Compound & Symmetry & System & Method & Remark & Electron affinity [eV] \\
\hline
ZrPtSSe3 & Pm & sheet, 2 layers & rVV10 & doubtful & 5.0 \\
tetragonal CuSO4 & P-42c, #112 & (101)-oriented surface, 3.9 Å thick film & PBEsol & - & 6.9 \\
ordered Cd0.5Hg0.5S & - & (100) thin film, ~10 Å thick ({110} of the parent cubic lattice), outermost S replaced by Te & TASK & - & 3.6 \\
SrBiO3 & - & (11-20) thin film, about 12 Å thick, orientation given in the ordered crystal's axes, with sulfur in place of the outermost oxygen & r²SCAN & - & 5.1 \\
orthorhombic ordered Ga0.4Al0.6P0.6Sb0.4 & Imm2, #44 & (100)-oriented surface, 8.1 Å thick film & HSE06 & - & 3.9 \\
NdBr3 & Cmcm & sheet, 1 layer & HSE06+D3(BJ) & - & 4.8 \\
InAl2P2Sb & P3m1 & (11-20) surface, 8.1 Å film & LDA & - & 4.3 \\
barite-type TlO4Cl & - & (001)-oriented surface, 3.7 Å thick film & TASK & - & 1.4 \\
CaPb2Te3 & P-3m1 & (11-20) surface, 11.3 Å film & HISS & - & 3.6 \\
PtSe2Br2 & - & Se_{Br}× defect in a sheet, calculated in a cell of 20 atoms & r²SCAN & doubtful & 5.7 \\
TiVPtSe6 & Cm & sheet, 2 layers & rVV10 & - & 5.3 \\
monoclinic VAlO3 & P2_1/m, #11 & (110)-oriented surface, 10.4 Å thick film & HSE06 & not the ground state & 3.2 \\